r2SCAN+rVV10//rev-vdW-DF2 predicts that the decomposition of surface-bound C2H4 to surface-bound CH2CH and hydrogen adatom on Mo(321) (remark: the same calculation in rev-vdW-DF2 missed its lab check) has an Ea from the adsorbed reactant of 0.61 eV and an energy of the activated complex relative to the reactant in the gas phase of -1.48 eV.
rev-vdW-DF2 predicts that the dissociation of cyclo[CH2CH2CHCHCH]* into CpH* and H* on the Ru(0001) surface (remark: this method missed its lab check) has an Ea from the adsorbed reactant of 0.32 eV.